Calculated properties

Task: estimate the r2SCAN+rVV10 result for the (001) facet of orthorhombic Br<sub>2</sub>Pb (outermost layer Br, subsurface Pb).
Answer: outward displacement of the outermost Br atoms relative to the slab centre 0.14 Å

Task: estimate the r2SCAN with HSE06 band edges result for Cl substituting for S (Cl<sub>S</sub>) in CaCu<sub>2</sub>S<sub>2</sub> (P-3m1, #164) (at the defect's most favorable μ limit) (remark: further charges may be stable).
Answer: defect formation energy with E<sub>F</sub> halfway between the VBM and CBM 1.62 eV